{"compound": "RhAu2Zn3", "space_group": "P4/mmm", "system": "neutral zinc on the gold site, 24-atom cell", "method": "AM05", "D(E) averaged from about 0.4 eV below to about 0.4 eV above EF [states/eV per atom]": 0.275}
{"compound": "K3OBr", "space_group": "P4/mbm", "system": "(100) surface, 18.2 Å film", "method": "DFT (LDA)", "remark": "doubtful: it includes the strain energy of another functional's geometry", "E_surf [J/m^2]": 0.32}
{"compound": "Nb5Te4", "space_group": "I4/m", "method": "DFT (r2SCAN)", "D(E) averaged from about 0.4 eV below to about 0.4 eV above EF [states/eV per atom]": 0.565}
{"compound": "In4GaAs5(11-20) surface", "space_group": "R3m", "system": "6.4 Å film", "method": "LAK", "remark": "doubtful: it includes the strain energy of another functional's geometry", "E_surf [J/m^2]": 0.59}
{"compound": "Rb2LiRhBr6(10-10) surface", "space_group": "P-3m1", "system": "12.6 Å film", "method": "DFT-PBEsol", "E_surf [J/m^2]": 0.10}
{"compound": "SrCaTe4(100) surface", "space_group": "P4/nbm", "system": "3.4 Å film", "method": "sX-LDA", "electron affinity [eV]": 3.99}
{"compound": "Zn7Al", "space_group": "Fm-3m", "system": "germanium replacing aluminum, 1 in 4", "method": "r2SCAN+SOC", "D(E) averaged from about 0.4 eV below to about 0.4 eV above EF [states/eV per atom]": 0.294}
{"compound": "MoMn2Ga(110) surface", "space_group": "P4/mmm", "system": "4.2 Å film", "method": "WC", "remark": "doubtful", "calculated Eg [eV]": 0.00}
{"compound": "WRh3(10-11) surface", "space_group": "P63/mmc", "system": "15.9 Å film", "method": "PET-OMAD-S (machine-learned potential)", "E_surf [J/m^2]": 2.92}
{"compound": "LaNiRuGe2", "space_group": "I-4m2", "system": "neutral Ru-on-Ge antisite, 25-atom cell", "method": "hybrid DFT (HSE06)", "D(E) averaged from about 0.4 eV below to about 0.4 eV above EF [states/eV per atom]": 0.437}
{"compound": "NbPt6Ga", "space_group": "P4/mmm", "system": "neutral platinum on the gallium site, 32-atom cell, from the pure elements", "method": "DFT-PBEsol", "E_form [eV]": 1.69}
{"compound": "AgCu(11-20) surface", "space_group": "R-3m", "system": "4.1 Å film", "method": "PET-MAD-S 1.6 (machine-learned potential)", "E_surf [J/m^2]": 1.33}
{"compound": "Sr2Zn2In5Ga", "space_group": "Amm2", "method": "DFT-PBEsol", "bulk modulus B0 [GPa]": 49}
{"compound": "LaPtAs", "space_group": "P63/mmc", "system": "neutral arsenic vacancy, 36-atom cell", "method": "DFT (r2SCAN)", "mean radial displacement of the defect's first coordination shell (positive outward) [angstrom]": -0.146, "maximum host-atom displacement Δr_max [angstrom]": 0.152}
{"compound": "La6GeTe3S2", "space_group": "C2/m", "method": "DFT-PBEsol", "remark": "without LO-TO splitting", "highest optical phonon frequency at Γ [cm-1]": 243}
{"compound": "Li3AcBi2(11-20) surface", "space_group": "P-3m1", "system": "9.5 Å film", "method": "DFT (LDA)", "calculated Eg [eV]": 0.63}
{"compound": "RbLi2F3(100) surface", "space_group": "Immm", "system": "3.8 Å film", "method": "r2SCAN+SOC", "IP [eV]": 7.25}
{"compound": "PdSe(101) surface", "space_group": "P42/mmc", "system": "9.5 Å film", "method": "DFT-PBEsol", "D(E) averaged from about 0.2 eV below to about 0.2 eV above EF [states/eV per atom]": 0.312}
{"compound": "Sc2Ir3Ga", "space_group": "P-3m1", "system": "(10-10) surface, 7.6 Å film", "method": "DFT-PBEsol", "E_vac − EF [eV]": 4.10}
{"compound": "SmRh2Ge2", "space_group": "I4/mmm", "method": "r2SCAN+SOC", "calculated Eg [eV]": 0.00}
{"compound": "GdFeO3-type YVO3(100) surface", "system": "5.6 Å film", "method": "hybrid DFT (HSE06)", "E_surf [J/m^2]": 1.42}
{"compound": "Ti3Zn2Ga", "space_group": "P4/mmm", "system": "(110) surface, 4.0 Å film", "method": "r2SCAN+D3(BJ)+SOC", "E_vac − EF [eV]": 3.82}
{"compound": "BaNbRhAs2(100) surface", "space_group": "I-4m2", "system": "8.2 Å film", "method": "DFT (r2SCAN)", "E_vac − EF [eV]": 3.84}
{"compound": "BaW2O6", "space_group": "P-31m", "method": "DFT-PBEsol", "formation enthalpy [eV/atom]": -2.32}
{"compound": "LaAuZn2Si", "space_group": "Imm2", "system": "(100) surface, 12.7 Å film", "method": "DFT (LDA)", "E_vac − EF [eV]": 4.08}
{"compound": "Pd2Al", "space_group": "Pnma", "system": "Au substituting for Pd (site 2 of 2), 1 in 16", "method": "vdW-DF3-opt2", "D(E) averaged from about 0.4 eV below to about 0.4 eV above EF [states/eV per atom]": 0.344}
{"compound": "ZnMoN2(11-20) surface", "space_group": "P63mc", "system": "7.2 Å film", "method": "hybrid DFT (HSE06)", "electron affinity [eV]": 3.58}
{"compound": "Pb4SSe2Te", "space_group": "P4/mmm", "method": "DFT (LDA)", "remark": "doubtful: the gap is so narrow that the bands may be crossed or inverted", "calculated Eg [eV]": 0.05}
{"compound": "CaPt2GaSi(100) surface", "space_group": "P4/nmm", "system": "8.3 Å film", "method": "hybrid DFT (HSE06)", "remark": "doubtful: it includes the strain energy of another functional's geometry", "E_surf [J/m^2]": 1.03}
{"compound": "Ru3Co2Ni", "space_group": "P3m1", "method": "MACE-MPA-0 (machine-learned potential)", "lowest q = 0 optical phonon frequency ν_opt (minus sign if imaginary) [cm-1]": 77.95}
{"compound": "Ba2FeBiO6(110) surface", "space_group": "Fm-3m", "system": "8.7 Å film", "method": "MACE-MPA-0 (machine-learned potential)", "remark": "not the ground state", "E_surf [J/m^2]": 1.22}
{"compound": "Ba3FeNb2O9", "space_group": "P-3m1", "method": "DFT (r2SCAN)", "D(E) averaged from about 0.4 eV below to about 0.4 eV above EF [states/eV per atom]": 0.131, "DOS spin polarization near EF [%]": -98.00, "elastic modulus C11 [GPa]": 195.4, "elastic modulus C12 [GPa]": 125.1, "elastic modulus C13 [GPa]": 116.9, "elastic modulus C33 [GPa]": 271.5}